Compound	Space group	System	observed	Functional	Remark	Result
Al7 Au1 Sc8	No. 65	pair arrangement: intermediate	-	r2SCAN meta-GGA	-	shortest Au–Au distance 4.780 Å
NiGa2Se4	I-42m	-	-	DFT (PBE)	-	cell length a 5.454 Å; c lattice constant 11.47 Å; crystallographic density D_x 5.005 g/cc; average nearest-neighbor distance 2.400 Å; minimum interatomic distance 2.374 Å
Cd1 F6 Hg1 Rb2	No. 225	-	-	RPBE	-	shear modulus (VRH average) 19.34 GPa; Young's modulus (Voigt–Reuss–Hill average) 52.01 GPa; largest normal-mode wavenumber at the simulation cell's Brillouin-zone center 453.2 1/cm; ν_H 0.344; longitudinal wave speed c_L in a polycrystal 4.002 km/s; isotropic aggregate V_S 1.950 km/s
B3 Re7	No. 186	point defect Re_{i} (q = 0), 40-atom host supercell	-	DFT (PBEsol)	-	DOS within ~0.4 eV of E_F 0.507 states/eV per atom
CsCl-type AlRh	-	point defect Mo_{Al}, 12.5% Mo doping	-	DFT (PBE)	-	DOS within ~0.4 eV of E_F 0.619 states/eV per atom; spin polarisation near the Fermi level 28.54 %; total spin moment m_s of the cell 2.332 Bohr magnetons; largest on-site spin moment 1.092 Bohr magnetons
Ta4Se5S3	-	sheet	-	DFT (PBE)	-	DOS within ~0.4 eV of E_F 0.580 states/eV per atom
TlGaTe2 (thallium gallium telluride)	No. 140	-	-	PET-OMAD-S (machine-learned potential)	-	formation energy -0.33 eV/atom
rutile chromium dioxide	No. 136	-	formation enthalpy -598 kJ/mol, or -2.066 eV/atom (298 K)	DFT (PBE)	doubtful: it includes the strain energy of another functional's geometry	formation energy -1.87 eV/atom
SnSb	I-4m2	-	-	AM05	-	DOS within ~0.2 eV of E_F 0.520 states/eV per atom
Al2 S1 Se1	-	point defect V_{Al} (q = 0) (next to 1 Al and 3 Se) in a sheet, 36-atom host supercell	-	PBE+D3	-	calculated widest DOS gap near the Fermi level E_F 1.652 eV; calculated HOMO-LUMO energy gap ΔE_HL 0.000 eV
Mo2 S1 Te3	No. 164	point defect Nb_{Mo} (next to 6 Te), on 1 of 12 sublattice sites	-	rev-vdW-DF2	-	cell length a 3.443 Å; c lattice constant 27.32 Å; mean dopant–neighbour distance over the 6 closest atoms 2.763 Å; relative change in mean atomic volume 0.225 %
hcp zirconium	-	(10-10) surface, 11.0 Å thick film	bulk Zr (hexagonal, P63/mmc): band gap 0 eV (a metal, no gap)	DFT (PBE)	-	calculated electronic band gap 0.00 eV
BaZn2As2	-	(101) film, about 8 Å thick (on the ordered crystal's own axes), with Bi for the outermost As	-	PW91	-	workfunction 3.61 eV
Hf1 Nb1 O8 V1 Zr1	No. 82	-	-	DFT (PBEsol)	-	largest on-site spin moment 1.318 Bohr magnetons
Co1 Ni1 Si2	No. 4	(100) surface, 8.8 Å thick film	-	PET-OMat-S (machine-learned potential)	-	surface energy γ 1.77 J m⁻²
Co	Fm-3m	(111) surface, 6.0 Å film	-	PW91	-	total magnetic moment per atom 1.71 μB per atom